Compound & Symmetry & Case & Theory & Volume [Å³ per atom] \\
\hline
ZrCo6Ge3Si3 & P-6m2 & -0.8% uniaxial strain along [1-100] & r²SCAN & 12 \\